* unsupported (110) nanosheet comprising 6 cationic layers of t-ZrO2 (P42/nmc), indexed with a = 3.6 Å, b = 3.6 Å, c = 5.2 Å, coverage of 1 NH3 per 26 Å² on each surface: r2SCAN+rVV10 (remark: not checked against measurements; it may have no barrier to the lower form; only metastable) longitudinal surface stress along the 5.08 Å edge of the surface cell (negative if compressive) -0.94 N/m, in-plane surface stress normal to the 5.08 Å lattice vector (positive = tensile) 0.67 N/m, magnitude of the surface stress fxy (x along the 5.08 Å cell edge) 0.37 N/m